First-principles data

Calculations on the reaction Zn(Me-amd)(C2H5)* → Zn(C2H5)* + Me-amd* on Ru(0001) (Me-amd: N,N'-dimethylacetamidinate) with harmonic transition-state theory on optB88-vdW//rev-vdW-DF2 (remark: the same calculation in rev-vdW-DF2 missed its lab check on barriers; no saddle, as the path falls straight to the products; a reactant or product has no intact minimum) yield a 300 °C reverse rate constant per site at unit coverages, log10(k/s⁻¹) of 8.9.
Calculations on the model's 6 Al atoms bonded to six O in the amorphous Al2O3 in a stack of Al<sub>2</sub>O<sub>3</sub> (amorphous) on In<sub>2</sub>O<sub>3</sub>(001) (bixbyite) with PBEsol on HSE06 geometries (remark: atoms' shifts narrowly missed their lab check; one small model of the interface; the frozen core made Al's shifts 12% off in test molecules) yield a site-averaged Al 2p XPS binding energy shift from the mean peak position inside the amorphous Al<sub>2</sub>O<sub>3</sub> (initial-state approximation) of -0.26 eV, a lower end of the range of initial-state Al 2p binding energy shifts from the average line inside the amorphous Al<sub>2</sub>O<sub>3</sub> of -0.64 eV and a highest Al 2p core-level BE shift excluding final-state effects, referenced to the mean line inside the amorphous Al<sub>2</sub>O<sub>3</sub> of 0.39 eV.
With rev-vdW-DF2, we obtain for C/C54-TiSi<sub>2</sub>(111) adlayer system with atomic C on the Si termination (1.36 nm² cell) (remark: not checked against measurements; the surface itself rearranges) a mean reaction energy per adsorbate for forming the adlayer from CH<sub>4</sub>(g) and H<sub>2</sub>(g), at 5.1 nm⁻² of 1.63 eV, a mean reaction energy per adsorbate for forming the adlayer from CH<sub>4</sub>(g) and H<sub>2</sub>(g), at 6.6 nm⁻² of 1.74 eV, a mean reaction energy per adsorbate for forming the adlayer from CH<sub>4</sub>(g) and H<sub>2</sub>(g), at 10.3 nm⁻² of 1.95 eV and a mean reaction energy per adsorbate for forming the adlayer from CH<sub>4</sub>(g) and H<sub>2</sub>(g), at 11.7 nm⁻² of 2.08 eV.
Calculations on a Si-for-Ti substitution in tausonite (SrTiO<sub>3</sub>) (in the growth that favours it most, with chemical potentials relative to the elements of -0.34 eV for Si and -1.28 eV for Ti) with r2SCAN with HSE06 band edges (remark: not checked against measurements) yield a defect formation energy at the valence band maximum (q = +2) of 0.14 eV, a defect formation energy at the valence band maximum (q = 0) of 1.15 eV and a formation energy ΔE<sub>f</sub> with the Fermi level at the center of the bandgap of 1.15 eV.
Calculations on solid Zr(C9H16NO2)2(NEt2)2 (C9H16NO2 has SMILES COCCCN=C(C)C=C(C)[O-]) (molecular crystal, space group C2/c, 2 formula units per primitive cell) with rev-vdW-DF2 (remark: this method missed its lab check on differences between like compounds; this functional's sublimation energies depend on the pseudopotentials) yield an electronic energy change on sublimation (no vibrational terms) of 160.4 kJ mol⁻¹, a ΔH<sub>sub</sub>(298 K) estimated as ΔE<sub>static</sub> − 2RT of 155.4 kJ mol⁻¹, an intermolecular cohesive energy (molecules fixed in their crystal conformation) of 169.9 kJ mol⁻¹ and a ΔE<sub>relax</sub> (isolated molecule, crystal geometry → optimized geometry) of -9.5 kJ mol⁻¹.
With transition-state theory on optB88-vdW//r2SCAN+rVV10, we obtain for tricarbonyl(trimethylenemethane)ruthenium adsorbed on a full inhibitor layer of (dimethylamino)trimethylsilane (bound by SiMe3(NMe2) + H* → SiC3H9* + C2H7N; 2.7 per nm²), less one molecule per cell, on a-WO<sub>3</sub> surface (4.1 OH nm⁻²) representing the native oxide of tungsten (1.46 nm² cell, gas at 10 Pa) (remark: not checked against measurements; one patch of a glass that a learned potential made; with estimated vibrations) a log10 θ<sub>eq</sub> of the intact molecule at 250 °C, neglecting reactions of -5.4.
With LDA, we obtain for zinc blende AlN doped with 8.33% Nd on the cation sites (stress-free, one quasi-random Al44Nd4N48 cell) (remark: not checked against measurements) a lattice parameter a of 4.426 Å.
With r²SCAN, we obtain for a defect-free In-O bonding site near the interface of an a-SiO<sub>2</sub> film on a-InGaZnO<sub>4</sub> (model 2) (0.4 Å into the amorphous SiO2 from interface 1, total charge 0, reaction: In-O + HF → In-F + H-O) (remark: one path at one site in one model; the bonds that change differ from those named; not checked against measurements) an energy of the initial state with respect to the neutral site plus free HF of -0.19 eV and a TS energy referenced to the separated reactants, neutral site and gas-phase HF of 1.04 eV.
Calculations on interstitial O next to interstitial O in alpha-Al2O3 [R-3c] (in its lowest form at each charge) with DD-r2SCAN (remark: the supercell may bias an open shell's anisotropy; not checked against measurements) yield a slope of defect formation energy vs. (001) biaxial tensile strain, charge state +2, Fermi level at VBM of -490 meV/%, a strain sensitivity of the defect formation energy under [100] uniaxial tensile stress, signed minimum over orientations (q = +2, Fermi level at VBM) of -228 meV/% and a max. dE_f/dε over orientations (uniaxial stress ∥ [100], tensile ε > 0, q = +2, E<sub>F</sub> = E<sub>VBM</sub>) of -125 meV/%.
With ωB97M-V//r2SCAN+rVV10, we obtain for the ligand transfer F* + TiCl4 → Cl* + TiFCl3, which hands Cl to a top Al atom (originally bonded to 5 F) on (11-20) face of alpha-AlF<sub>3</sub> (1.39 nm² cell) (remark: not checked against measurements; a ligand has nearly transferred in the adsorbed state) a pre-reaction adsorption energy, negative for a bound state of -1.54 eV.
Calculations on a free-standing 0.92 nm thick (111) film of TiAl [P4/mmm] (indices of the four-atom cell, 4 atomic layers) with r²SCAN (remark: this method missed its lab check on elements' work functions; magnetic here, unlike the bulk, perhaps spuriously) yield a WF of 4.33 eV.
Calculations on gaseous AlBr3 (name: aluminium tribromide) with ωB97X-D3(BJ) yield an ω<sub>harm</sub> (mode 1 of 6, numbered by increasing wavenumber) of 91 cm-1, an ω<sub>harm</sub> (mode 2 of 6, numbered by increasing wavenumber) of 91 cm-1, an ω<sub>harm</sub> (mode 3 of 6, numbered by increasing wavenumber) of 173 cm-1, an ω<sub>harm</sub> (mode 4 of 6, numbered by increasing wavenumber) of 239 cm-1, an ω<sub>harm</sub> (mode 5 of 6, numbered by increasing wavenumber) of 527 cm-1 and an ω<sub>harm</sub> (mode 6 of 6, numbered by increasing wavenumber) of 527 cm-1.
Calculations on an O atom (bonded to 1 In and 2 Ga; 2.39 Å from the defect) at interstitial H (charge -1; as H on metal; nearest metals In at 1.8 Å, Ga at 2.1 Å, In at 2.3 Å, Ga at 3.3 Å and In at 3.4 Å) in amorphous In-Ga mixed oxide with a molar In-to-Ga ratio of 1:1 with HSE06 on r2SCAN geometries (remark: such values missed their lab check; a learned potential made the glass; usually not the lowest form at this charge) yield a C_Q (e²qQ/h) of ¹⁷O of 5.65 MHz.
With rev-vdW-DF2, we obtain for the reaction Ta((CH3)3CN)(N(CH3)2)3(NH2)* → Ta((CH3)3CN)(N(CH3)2)3(NH)* + H* on N-terminated ε-TaN(10-11) (remark: this method missed its lab check) an activation energy (E<sub>a</sub>) relative to the adsorbed reactant state of 0.77 eV.
With ωB97X-D3(BJ), we obtain for gaseous RhCp(N2)⁻ (doublet, anion of: (cyclopentadienyl)(dinitrogen)rhodium) a Hirshfeld charge on Rh of -0.01 e, a net Hirshfeld charge on the C₅H₅ ligand of -0.66 e, a Hirshfeld charge on the dinitrogen ligand of -0.33 e, a net Hirshfeld spin population at the Rh site of 0.84, a Hirshfeld spin population ρ<sub>s</sub>(Cp) of 0.13 and a Hirshfeld spin population on the dinitrogen ligand of 0.03.
Calculations on MoO<sub>2</sub>Br<sub>2</sub>(a) + SiH<sub>3</sub>(a) → MoO<sub>2</sub>Br(a) + SiH<sub>3</sub>Br(a) on a Mo(111) surface with harmonic transition-state theory on optB88-vdW//rev-vdW-DF2 (remark: the same calculation in rev-vdW-DF2 missed its lab check on barriers; only an estimate, as no saddle converged) yield a log₁₀(k<sub>1</sub>/s⁻¹), forward step, per site with θ = 1 for each adsorbed reactant, T = 200 °C of -7.2, a log₁₀(k<sub>1</sub>/s⁻¹), forward step, per site with θ = 1 for each adsorbed reactant, T = 300 °C of -3.4, a log₁₀(k<sub>1</sub>/s⁻¹), forward step, per site with θ = 1 for each adsorbed reactant, T = 400 °C of -0.7 and a 300 °C reverse rate constant per site at unit coverages, log10(k/s⁻¹) of 7.7.
Calculations on a C atom (bonded to 3 H and S) of intact adsorbed MeSH on bare Si(100) p(2×2) surface with tilted dimers (coverage 0.85 per nm²) with HSE06 ΔSCF on r2SCAN+rVV10 geometries (remark: its lab check passed, but had no case like this; at best metastable, as a reacted form is lower; less sure, as electrons probably drifted into a level that the hole pulls down) yield an E<sub>B</sub>(C 1s) (adsorbate-free surface E<sub>vac</sub> = 0, calibrated to one experimental line) of 290.81 eV.
Calculations on an O atom (bonded to 2 In and 1 Zn; 1.88 Å from the defect) at interstitial H (charge +1; as a hydroxyl; nearest metals In at 2.3 Å, Zn at 2.5 Å, In at 2.6 Å, Zn at 3.0 Å and In at 3.1 Å) in amorphous In-Ga-Zn-O (In:Ga:Zn = 2:1:3) with r²SCAN (remark: not checked against measurements; a learned potential made the glass; without the cell's charged background, about 0.2 eV higher per unit of positive charge; with the core hole its sign may differ) yield an O 1s XPS binding energy shift (initial-state approximation) referenced to the mean of all O sites in the defect-free film of -0.92 eV and an initial-state ΔBE(O 1s) vs. the same atom without the defect of 0.25 eV.
Calculations on the transition state of the gas-phase protolysis Si(CH3)3(N(CH3)2) + CH3OH → Si(CH3)2(N(CH3)2)(OCH3) + CH4 (singlet path) with ωB97X-D3(BJ) yield an absolute value of the imaginary frequency of 989 cm-1 and a net Hirshfeld charge on the first reactant moiety of -0.06 e.
With ωB97M-V//PBE0-D3(BJ), we obtain for the gas-phase reaction ZnMe(GeH3) → ZnMe + GeH3 an enthalpy of bond dissociation at 298 K of 279.8 kJ mol⁻¹, a reaction free energy at 298 K and 1 bar of 237 kJ mol⁻¹, a reaction free energy at 500 K and 1 bar of 206 kJ mol⁻¹ and a reaction free energy at 700 K and 1 bar of 175 kJ mol⁻¹.
Calculations on the transition state of the gas-phase reaction Si(CH3)3(N(CH3)2) + SiCl(OSiH3)3 → SiCl(CH3)3 + Si(OSiH3)3(N(CH3)2) (singlet path; second reactant: a molecular model of a chloride; surface modeled: silica) with ωB97X-D3(BJ) yield an absolute value of the imaginary frequency of 103 cm-1 and a net Hirshfeld charge on the first reactant moiety of 0.23 e.
Calculations on an O atom (of a hydroxyl; neighbours Ga at 1.92 Å (which has 4 O), Ga at 1.99 Å (5 O); H at 0.981 Å; 0.98 Å from the defect) at interstitial H (charge +1; as a hydroxyl; nearest metals Ga at 2.4 Å, Ga at 2.4 Å, Ga at 2.7 Å, Ga at 2.8 Å and Ga at 3.2 Å) in amorphous In-Ga-Zn-O (In:Ga:Zn = 1:2:1) with HSE06 on r2SCAN geometries (remark: such values missed their lab check; a learned potential made the glass; includes a lasting rearrangement of the glass; the sign means little, as η is near 1) yield a C_Q (e²qQ/h) of ¹⁷O of 6.22 MHz and a η (EFG) of 0.87.
Calculations on wurtzite Al0.75Sc0.25N with Y on 8.33% of the cation sites (stress-free, one quasi-random Al32Sc12Y4N48 cell) with LDA (remark: the same calculation in r2SCAN+rVV10 missed its lab check) yield a high-frequency dielectric constant perpendicular to the c axis of 5.44 and an ion-clamped dielectric constant parallel to c of 5.68.
Calculations on solid Hf(C7H7)(C5H4Me) (C7H7 has SMILES C1=CC=C[CH-]C=C1) (molecular crystal, space group P21/c, 4 formula units per primitive cell, hypothetical packing copied from the Zr analogue) with r2SCAN-D4//rev-vdW-DF2 (remark: the same calculation in rev-vdW-DF2 missed its lab check on differences between like compounds) yield an electronic energy change on sublimation (no vibrational terms) of 95.0 kJ mol⁻¹, a ΔH<sub>sub</sub>(298 K) estimated as ΔE<sub>static</sub> − 2RT of 90.0 kJ mol⁻¹ and a D4 vdW part of the vibrationless sublimation energy of 54.3 kJ mol⁻¹.
With HSE06-D3(BJ)//r2SCAN+rVV10 with a CCSD(T) cluster correction, we obtain for the etch step (*O)2SiF2 + H(g) → (*O)SiHF2 + *O• (H• breaking the Si-O back bond, from the Si side; once the site has reacted with 1 HF) on α-cristobalite SiO<sub>2</sub>(101) with 4.9 × 10¹⁴ F atoms per cm² (1.63 nm² cell) (remark: not checked against measurements; other bonds change too) a reaction energy ΔE<sub>r</sub> from the isolated reactants to the product of 1.96 eV.
With RPBE//r2SCAN+rVV10, we obtain for butanethiol adsorbed on bare W(110) (1.13 nm² cell) (remark: not checked against measurements) a molecular adsorption energy, E(surface + molecule) − E(surface) − E(molecule) of -0.76 eV.
Calculations on the product complex of the gas-phase ligand exchange TaCl5 + AlH3 → TaHCl4 + AlH2Cl (singlet) with ωB97X-D3(BJ) yield a MBO(Cl–Al) for the additional bond between reactants 1 and 2 of 0.70 and a net Hirshfeld charge on the first reactant moiety of -0.05 e.
With DD-r2SCAN, we obtain for In on Hf's site next to a vacancy of O in monoclinic HfO2 [P21/c] (on the O site with 3 Hf neighbours at a mean 2.08 Å, net spin 1 μB at charge 0 and 0 μB at charge -1) (remark: one charge is never the lowest (negative U); one vibration describes it poorly; the host also self-traps holes; such values missed their lab check) a full width at half maximum of the emission band at 0 K for hole capture at charge -1 of 0.47 eV.
With CCSD(T)//PBE0-D3(BJ), we obtain for the gas-phase reaction P(SH)3 → P(SH)2 + SH (remark: not checked against measurements) an enthalpy of bond dissociation at 298 K of 249.3 kJ mol⁻¹.
With PBEsol + Boltzmann transport with a constant relaxation time, we obtain for orthorhombic Cu<sub>2</sub>GeSe<sub>3</sub> (r2SCAN structure, axes a < c < b) (remark: the same calculation in r2SCAN missed its lab check on Hall coefficients for a constant mean free path; it has a gap, or nearly one, in some functional, so may be no metal; a component's sign depends on the scattering that is assumed; so anisotropic that a polycrystal's value can lie far from the mean) an ordinary Hall coefficient R<sub>0</sub> at 295 K in a weak field parallel to a (negative for electron-like carriers) of -65.8 ×10⁻¹⁰ m³/C, a weak-field ordinary Hall coefficient at 295 K with the magnetic field along the b axis of -31.1 ×10⁻¹⁰ m³/C, an ordinary Hall coefficient R<sub>0</sub> in the low-field limit (T = 295 K, H ∥ c, negative for electrons) of -103 ×10⁻¹⁰ m³/C and an orientationally averaged weak-field ordinary Hall coefficient at 295 K of -66.7 ×10⁻¹⁰ m³/C.
With rev-vdW-DF2//r2SCAN+rVV10, we obtain for the reaction Mo(CO)5* + H2 → Mo(CO)5(H2) (which leaves the surface) on β-Si3N4(0001) with 6.0 OH and 6.0 NH per nm², carrying the product of Mo(CO)6 → Mo(CO)5* + CO (1.50 nm² cell) (remark: not checked against measurements; the slab has a lower form) a final-state energy with products adsorbed, relative to reactants at infinite separation of -0.04 eV, an overall reaction energy, separated reactants to separated products of 0.40 eV and a by-product desorption energy of 0.44 eV.
With PBE0-D3(BJ)//ωB97X-D3(BJ), we obtain for the gas-phase reaction MoOCl4 + SiH(OSiH3)3 → MoH(O)Cl3 + SiCl(OSiH3)3 (second reactant: a molecular model of a hydride; surface modeled: silica) (remark: not checked against measurements) a molar reaction enthalpy Δ<sub>r</sub>H at T = 298 K of -51.3 kJ mol⁻¹.